Calculated properties

BiScV2O8 (I-4m2) by HSE06 => theoretical least direct gap 3.89 eV
La2HfO4Te (P4/mmm) by PBE => energy of formation -3.00 eV/atom
CsAlTi2O6 (C2/c) by r2SCAN+rVV10 => volume 13.8 Å³/atom
Gd2RhIr (Fm-3m) by r²SCAN => largest atomic moment 7.09 μB, magnetisation 1.97 T, size of the spin polarisation at Fermi level 46 %, lead of parallel spins over the best other order 24 meV per magnetic atom
TiIrGe (P63/mmc) by PBE => energy of formation -0.66 eV/atom
rhombohedral ZnGaAsTe (#160) by HSE06 with spin-orbit coupling => theoretical band gap 0.53 eV
rhombohedral Tl6MgO4 (#146) by r2SCAN+rVV10 => energy of formation -0.99 eV/atom
rhombohedral K4BeN2 (#166) by r2SCAN+rVV10 => theoretical band gap 0.82 eV
Zr3Ru3As4 (I-43d) by r²SCAN => energy of formation -0.62 eV/atom
tetragonal Zr5Si3 (#140) by r²SCAN => net moment 0.00 μB/atom
hexagonal CaAlGe (#187) by r²SCAN => volume 22.8 Å³/atom
rhombohedral TiMnH7 (#160) by PBE => volume 6.1 Å³/atom
rhombohedral LiBePO4 (#146) by r2SCAN0 => theoretical least direct gap 9.63 eV, density 2.76 g/cm³, energy above competing phases -34 meV/atom
tetragonal FeGa2Ge (#136) by r2SCAN+rVV10 => energy of formation 0.02 eV/atom
orthorhombic Li2RhIn (#47) by r2SCAN+rVV10 => net moment 0.00 μB/atom
La2CeO5 (C2/c) by r²SCAN => density 6.21 g/cm³, energy above competing phases 29 meV/atom, cohesive energy 6.92 eV/atom
orthorhombic HfNi2CuBe2 (#65) by r²SCAN => energy of formation -0.33 eV/atom
tetragonal TlRaAlF6 (#129) by HSE06 => theoretical band gap 6.44 eV
orthorhombic Rb2FeO3 (#63) by r2SCAN+U => largest atomic moment 3.03 μB, magnetisation 0.00 T
monoclinic Cr3O5 (#15) by PBE+U => largest atomic moment 2.29 μB, magnetisation 1.14 T, size of the spin polarisation at Fermi level 100 %, lead of parallel spins over the best other order 24 meV per magnetic atom
tetragonal Sr3MnFe2O8 (#123) by r²SCAN => theoretical band gap 0.00 eV
TlMnBr4 (R-3) by r²SCAN => theoretical least direct gap 0.81 eV
tetragonal MnGaAl (#107) by r²SCAN => theoretical band gap 0.00 eV
trigonal YAcCl6 (#147) by r2SCAN+rVV10 => energy of formation -2.81 eV/atom